- monoclinic ZrO2 in P21/c, Te on O's site, charge -1, spin 1/2, on the O site with 3 Zr at a mean 2.09 Å, about C1 symmetry, nucleus: Zr with 7 O at 2.04 to 2.39 Å and 1 Te at 3.41 Å, 4.12 Å from the atom with the most spin: DD-PBE0 on HSE06 geometries (remark: hardly checked against measurements for such a metal; the orbital term is left out, and may be large; the isotropic part lacks core polarization) b(⁹¹Zr) (axial hf coupling, A∥ = a + 2b) 0.84 MHz